SCAN gives Ba1 O6 Pb1 Ti2 (Amm2, orthorhombic) a volume of 12.6 Å³/atom.

r2SCAN meta-GGA predicts that K2LaNb5O15 (P4/mbm) (-1.2% biaxial strain in the (001) plane) has a volume of 13.3 Å³/atom.